Calculated properties

Formula  Space group  System  Method  Remark  Result  lab value
KI  Fm-3m  (0 0 1) face, film 10.5 angstroms in thickness  DFT-PBEsol  -  calculated smallest direct gap 4.009 eV  bulk KI (rocksalt, Fm-3m): band gap 6.0 eV
Si$_2$CGe  P3m1  B$_\text{C}$ center (site 1 of 2), 1 out of 8  DFT-PBEsol  -  substitution energy -0.89 eV  -
2H-SnS$_2$  -  -  optB88-vdW  -  calculated smallest direct gap 1.049 eV  smallest direct gap 2.88 eV (CdI2 type (C6), direct transition, optical absorption)
GaAlO$_3$  R3c  Si$_\text{Al}$ center, 1 out of 8  PET-MAD-S 1.6 (machine-learned potential)  -  substitution energy 2.06 eV  -
HfTi$_2$N$_3$  I4/mmm  N$_\text{i}^{×}$ center, relative to the pure elements, supercell of 30 atoms  DFT-PBE  doubtful: it includes the strain energy of another functional's geometry  defect formation energy 3.45 eV  -
SrCdSbF  P4/nmm  -  DFT-PBEsol  -  lowest optical phonon at the zone centre (negative if imaginary) 56.31 cm⁻¹  -
HfSnS$_4$  P-3m1  Nb$_\text{Hf}$ center, 1 out of 4  B3LYP  doubtful  calculated widest gap near the Fermi level 0.919 eV; net spin moment of the cell 1 μB; largest spin moment on one atom 0.650 μB  -
wurtzite LiBr  -  (10-10) face, film 14.3 angstroms in thickness  DFT-PBE  -  ionization potential 7.06 eV  -